Simulation summary

compound & symmetry & case & functional & remark & result \\
\hline
the gas-phase reaction Sc(OiPr)3 + H2O → Sc(OH)(OiPr)2 + iPrOH & - & - & transition-state theory on ωB97M(2)//PBE0-D3(BJ) & not checked against measurements; the saddle lies below the separated products; the reactants first form a complex; the barrier from the reactants' complex may be much higher & log10 of the reaction frequency per molecule (s⁻¹) in 100 Pa of co-reactant at 400 °C 6.1 \\
Σ3 (112)[1-10] symmetric tilt grain boundary in bcc Mo & - & pulled along its normal at 0 K with the lateral lattice held, 20-site bicrystal 2.7 Å across at its narrowest with boundaries 13 Å apart, 450 eV cutoff, strain counted from the clean bicrystal's length & DFT-r2SCAN & not fully relaxed & radius of the largest empty sphere between nuclei at 24% strain 2.7 Å; largest lateral slip between neighbouring atoms (at 24% strain) 0.8 Å \\
HfO$_2$ in the orthorhombic Pbcn structure with 6.25% Te substitution on the cation sublattice & - & zero stress, one Hf$_{30}$Te$_2$O$_{64}$ special quasirandom structure (SQS) & r²SCAN+rVV10 & - & V per cation 36.71 Å3 \\
wurtzite AlN co-doped with Ca (8.33% of cation sites) and Ti (8.33% of cation sites) & - & (0001) film, biaxial strain ε = -1%, one quasi-random cation arrangement in an Al$_{40}$Ca$_4$Ti$_4$N$_{48}$ cell & DFT (LDA) & not checked against measurements & unit-cell edge length a 3.131 Å; c 5.018 Å \\
reaction Ir(MeCp)(chd)(g) + 9/2 CH3CH(CH3)OH(g) → Ir(s) + 9/2 CH3C(CH3)O(g) + 6 C2H4(g) & - & chd: 1,3-cyclohexadiene & rev-vdW-DF2 & this method missed its lab check, putting depositions too far uphill & reaction energy (electronic) 3.86 eV; Gibbs free energy of reaction at 200 °C and 1 bar partial pressure of each gas -1.23 eV; Gibbs free energy of reaction at 300 °C and 1 bar partial pressure of each gas -2.16 eV; Gibbs free energy of reaction at 400 °C and 1 bar partial pressure of each gas -3.09 eV \\
amorphous 3:2:1 indium-gallium-zinc oxide & - & O atom (bonded to 2 In and 1 Ga; 2.47 Å from the defect) at an O vacancy (charge +2; the missing O was bonded to 3 In and 1 Ga; nearest metals In at 2.1 Å, In at 2.5 Å, In at 2.5 Å, Ga at 2.8 Å and Ga at 3.7 Å) & HSE06 on r²SCAN geometries & such values missed their lab check; a learned potential made the glass & C_Q (e²qQ/h) of ¹⁷O 6.08 MHz \\
amorphous HfO$_2$ surface with an OH density of 6.7 nm⁻² & - & reaction [C4H9S]* + HfCp(NMe2)3 → NMe2* + [C4H9S]Hf(C5H5)(NMe2)2 (HfCp(NMe2)3 = (cyclopentadienyl)tris(dimethylamido)hafnium) at a full inhibitor layer of butanethiol (bound by BuSH + OH* → C4H9S* + H2O; 3.3 per nm²), A = 1.19 nm², P = 10 Pa & transition-state theory on optB88-vdW//r²SCAN+rVV10 & not checked against measurements; from a constrained structure, not a true saddle; one patch of a glass that a learned potential made; with estimated vibrations & Arrhenius activation energy at 250 °C, relative to the adsorbed state 1.40 eV; log k (base 10, k in s⁻¹) for the surface reaction from the adsorbed state at 250 °C -1.8; log10 of the back-reaction rate constant in s⁻¹ at 250 °C 4.1; base-10 logarithm of the reactive sticking coefficient, 250 °C -11.5 \\
wurtzite gallium nitride & #186 & O-vacancy pair (O$_{\mathrm{N}}$–v$_{\mathrm{Ga}}$), lowest formation energy configuration for each q & DD-r²SCAN & not checked against measurements & algebraically smallest eigenvalue of P$_{ij}$, the elastic dipole tensor, in the -1 charge state with E$_F$ at the valence-band edge (positive if the crystal expands) -0.3 eV; second-largest principal value of the elastic dipole tensor P$_{ij}$ at q = -1 with the Fermi level at the valence band edge (positive sign for expansion) 3.3 eV; P$_{max}$(q = -1, E$_F$ = E$_{VBM}$), largest eigenvalue of the elastic dipole tensor (positive = expansion) 4.4 eV \\
amorphous 1:3:2 indium-gallium-zinc oxide & - & O atom (neighbours Ga at 1.88 Å (which has 4 O), Ga at 1.90 Å (4 O), Ga at 1.99 Å (5 O); 3.3 Å from the defect) at an O vacancy (charge +2; the missing O was bonded to 1 In, 1 Ga and 1 Zn; nearest metals Zn at 2.4 Å, In at 2.5 Å, Ga at 2.8 Å, Zn at 3.1 Å and Zn at 3.3 Å), 1 eV line broadening, absolute energy scale set by the measured peak of ZnO & r²SCAN with half a core hole & not checked against measurements; a learned potential made the glass & σ$_{peak}$ (O K-edge absorption, 1st of 3 peaks) 1.26 Mb; σ$_{abs}$ at O K-edge peak 2 of 3 1.07 Mb; oxygen K-edge X-ray absorption cross section at peak 3 of 3 0.85 Mb \\
ZB gallium arsenide & - & Gd-for-Ga substitution (Gd$_{\mathrm{Ga}}$), charge state 0, defect concentration 1×10²⁰ cm⁻³, T = 300 K, within the RTA & PBEsol (partly with r²SCAN force constants) + T-matrix and Boltzmann transport & the same calculation in r2SCAN missed its lab check; from a small supercell, whose images affect the defect strongly & upper cutoff frequency for 50% of the cumulative phonon thermal conductivity 2.0 THz; phonon MFP at 50% thermal conductivity accumulation 76 nm \\
amorphous 10:1:1 indium-gallium-zinc oxide & - & In atom (bonded to 5 O; to 6 O without the defect; 3.40 Å from the defect) at interstitial H (charge -1; as a hydroxyl; nearest metals In at 2.6 Å, In at 2.6 Å, In at 2.6 Å, In at 2.7 Å and In at 3.4 Å) & HSE06 on r²SCAN geometries & such values missed their lab check, which had only other elements; a learned potential made the glass; it may ionize in a larger cell; metals trap two of the electrons, and in HSE06 such forms are almost never as stable as charge +1 & ¹¹⁵In NQCC (C_Q) -151 MHz \\
amorphous Al$_2$O$_3$ on an amorphous InGaZn$_4$O$_7$ substrate & - & Zn atom (bonded to 4 O at 1.92 to 2.15 Å; 6.9 Å into the amorphous InGaZn4O7 from the interface) in a stack & DFT-HSE06 & one small model of the interface & zinc partial atomic charge (IAO scheme, ground state) 1.47 e \\
amorphous TiO$_2$ surface with an OH density of 4.1 nm⁻² & - & reaction Ru(tmm)(CO)3 → Ru(tmm)(CO)2* + CO (Ru(tmm)(CO)3 = tricarbonyl(trimethylenemethane)ruthenium) at a full inhibitor layer of trimethoxy(propyl)silane (bound by Si(nPr)(OMe)3 + H* → SiC5H13O2* + CH4O; 2.0 per nm²), A = 1.46 nm², P = 10 Pa & transition-state theory on optB88-vdW//r²SCAN+rVV10 & not checked against measurements; one patch of a glass that a learned potential made; with estimated vibrations & log k (base 10, k in s⁻¹) for the surface reaction from the adsorbed state at 250 °C -4.2 \\
zinc-blende InP & F-43m & Ge on P's site, charge -1, atom: P with 4 In at 2.54 to 2.58 Å, 4.2 Å from the defect & HSE06 ΔSCF on r²SCAN geometries & such values missed their lab check, which had only other elements; one k-point can split like atoms by about 0.3 eV & ΔBE(P 2p) vs. defect-free bulk -0.30 eV \\
Ir_4 cluster on the clean MgO(100) surface & - & adsorption only, no surface reaction & r²SCAN+rVV10 & this method missed its lab check; the flat form isn't level & energy of the heaped or upright form less the flat-lying form -0.97 eV \\
InGaZnO$_4$ (amorphous) & - & In atom (with a share of the trapped electrons; neighbours O at 2.13, 2.16, 2.26, 2.34 and 2.47 Å; nearest metal In at 2.96 Å; 3.86 Å from the defect) at an O vacancy holding one H (charge -1; as H on metal; the missing O was bonded to 3 In; nearest metals In at 1.9 Å, In at 2.0 Å, In at 2.2 Å, Zn at 3.0 Å and In at 3.1 Å) & LAK on r²SCAN geometries & such values missed their lab check, which had only other elements; a learned potential made the glass; it may ionize in a larger cell; metals trap two of the electrons, and in HSE06 such forms are almost never as stable as charge +1 & ¹¹⁵In NQCC (C_Q) -221 MHz; quadrupolar asymmetry parameter η$_Q$ 0.74 \\
polar orthorhombic ZrO$_2$ whose cation sites are 6.25% Al and 3.12% Ce, with 1.56% of the O sites vacant to compensate & - & zero stress, one Zr$_{29}$Al$_2$CeO$_{63}$ special quasirandom structure (SQS) & r²SCAN+rVV10 & - & density ρ 5.919 g/cm³; effective frequency of the polar phonons 289 1/cm \\
4H-SiC & P63mc & interstitial H next to interstitial O, 4H polytype, charge +1, Cs symmetry, local vibrational mode: the 7th highest of 7, in a phonon gap & DFT-r2SCAN & its lab check passed, but had no case like this & ω$_{harm}$ 658 1/cm; harmonic vibrational frequency with ¹⁸O substituted for ¹⁶O at the defect O atom 649 1/cm \\
gaseous PtMe3 & - & name: trimethylplatinum & PBE0-D3(BJ)//ωB97X-D3(BJ) & not checked against measurements & VIE 7.47 eV; adiabatic ionisation potential (AIP) 6.51 eV; vertical EA 0.95 eV; adiabatic electron affinity 1.85 eV; first VDE of the corresponding monoanion 2.51 eV \\
wurtzite GaN co-doped with Mg (4.17% of cation sites) and Ge (4.17% of cation sites) & - & zero stress, one Ga$_{44}$Mg$_2$Ge$_2$N$_{48}$ special quasirandom structure (SQS) & r²SCAN+rVV10 & not checked against measurements & electromechanical coupling coefficient k_t² 1.8 % \\
atomic chlorine overlayer on the platinum (111) surface & - & 1.29 nm² of surface per periodic cell & optB88-vdW//rev-vdW-DF2 & the surface itself rearranges; lies above a mixture of thinner and denser layers in rev-vdW-DF2 & adsorbate formation energy averaged over the layer, 12.4 nm⁻², with the chemical potential set by Cl$_2$(g) -0.69 eV \\
VO(OH)$_2$–OVO(OH)$_2$ + H2O (aqueous V–O cleavage, V$_2$O$_5$ cluster model) & - & hydrolysis in pure water, 3 additional explicit water molecules & r²SCAN-D4/SMD//B3LYP-D4 & this method missed its lab check; includes the metal's uptake of water; the metal may hold too few waters; forms with a further bridge, which can be much lower, were left out & relative Gibbs energy of the pre-reactive complex (25 °C, separated reactants as zero) 8.8 kJ mol⁻¹; ΔG(separated reactants → TS) at 25 °C for V–O rupture 60.2 kJ mol⁻¹; Gibbs free energy change from the separated reactants to the product complex at 25 °C 24.7 kJ mol⁻¹ \\
a (110) superlattice of perovskite SrTiO3 and BaTiO3 & - & 3 and 1 cation planes in turn, stress-free, space group Pm & r²SCAN+rVV10 & not checked against measurements & ECN of Ba 12.0; maximum displacement of barium atoms from their ideal sites 0.05 Å; mean bond distance around Ti 1.952 Å; shortest Ti–X bond (X = any bonded atom) 1.882 Å; ECN of Ti 5.8; maximum displacement of titanium atoms from their ideal sites 0.11 Å \\
the gas-phase ligand exchange Co(tmeda)Cl2 + Si2H6 → CoH(tmeda)Cl + SiH3SiH2Cl & - & tmeda: tetramethylethylenediamine & transition-state theory with Eckart tunneling on ωB97M-V//ωB97X-D3(BJ) & not checked against measurements & log10 of the reaction efficiency k/k$_{coll}$ at 100 °C in the high-pressure limit -19.5; log10 of the reaction efficiency k/k$_{coll}$ at 200 °C in the high-pressure limit -16.6; log10 of the reaction efficiency k/k$_{coll}$ at 300 °C in the high-pressure limit -14.7; log10 of the reaction efficiency k/k$_{coll}$ at 400 °C in the high-pressure limit -13.4 \\
cyclic surface species [C(C(CH$_2$)(CH$_3$))CHCHC(CH$_3$)CHCH] on Ru(10$\bar{1}$1) & - & - & RPBE//rev-vdW-DF2 & the same calculation in rev-vdW-DF2 missed its lab check & adsorption energy E$_{ads}$ (negative = bound) -1.53 eV; ΔE$_f$ [CH$_4$(g)/H$_2$(g) reference] 9.72 eV \\
YNiP & P63/mmc & r2SCAN structure & HSE06 + Boltzmann transport with a constant mean free path & not checked against measurements & transverse orbital magnetoresistance ratio averaged over three axes for field times mean free path of 100 T nm 0.69 %; transverse orbital magnetoresistance ratio averaged over three axes for field times mean free path of 1000 T nm 20 %; longitudinal orbital magnetoresistance Δρ/ρ at Bℓ = 100 T nm, averaged over three axes 0.13 %; longitudinal orbital magnetoresistance Δρ/ρ at Bℓ = 1000 T nm, averaged over three axes 4.2 % \\
CaSi$_2$ (calcium disilicide) & #166 & random vacancies on the Ca sublattice, concentration 18% on the calcium sublattice, 6.1 per 100 sites overall, frozen ions, orientationally averaged & r²SCAN + Kubo-Greenwood on PBEsol geometries & not checked against measurements; over 15% unsure, as the sampled cells differ & residual electrical resistivity 265 uOhm cm; concentration-normalised residual resistivity of the defects 44 μΩ cm per % of sites \\
LaSi$_2$ (lanthanum disilicide) & #141 & C interstitial (C$_{\mathrm{i}}$) & DFT-r2SCAN & not checked against measurements & relative formation energy of C (most stable site = 0) under extreme La-rich conditions, at which a native defect forms at no energy cost 0.23 eV; relative formation energy of C (most stable site = 0) under extreme Si-rich conditions, at which a native defect forms at no energy cost 0.05 eV; relative formation energy of C (most stable site = 0) at chemical potentials midway between the two limits 0.00 eV \\
the reaction Ti(NH3)(Cp)* → Ti(NH3)* + (Cp)* on N/Ti-terminated TiN(100) & - & - & harmonic transition-state theory on RPBE//rev-vdW-DF2 & - & log10 of the forward rate coefficient in s⁻¹ at 200 °C -5.8; log10 of the forward rate coefficient in s⁻¹ at 300 °C -2.4; log10 of the forward rate coefficient in s⁻¹ at 400 °C 0.0; log10 of the reverse rate constant in s⁻¹ at 300 °C, per site at unit coverages 11.4 \\
RhCl(CO)$_2$* + O* → RhCl(CO)* + CO$_2$* over Rh(111) at an O precoverage of 9.9 per nm² & - & 1.01 nm² of surface per periodic cell & rev-vdW-DF2 & this method missed its lab check on clean surfaces' barriers; the layer rearranges into a higher form than its reference, and a lower one may exist; the search may have missed a lower arrangement of the layer; the barrier may be too low, as DFT didn't follow the whole path; DFT didn't follow the whole path & activation energy E$_a$ (reference: reactants adsorbed separately) 1.10 eV \\
gaseous ZnCl(OiPr) & - & name: chloro(isopropoxo)zinc & binary-encounter-Bethe (BEB) theory on Hartree-Fock orbitals with an ωB97M-V threshold & not checked against measurements & total electron-impact ionization cross section at 10 eV 0.0174 Å²; total electron-impact ionization cross section at 12 eV 0.234 Å²; total electron-impact ionization cross section at 15 eV 1.42 Å²; total electron-impact ionization cross section at 20 eV 4.54 Å²; total electron-impact ionization cross section at 30 eV 9.20 Å²; total electron-impact ionization cross section at 50 eV 13.5 Å² \\
gaseous CF3CH2OCF2CHF2 & - & name: 1,1,2,2-tetrafluoroethyl 2,2,2-trifluoroethyl ether & PBE0-D3(BJ)//ωB97X-D3(BJ) & - & VIE 12.17 eV; adiabatic ionisation potential (AIP) 10.87 eV \\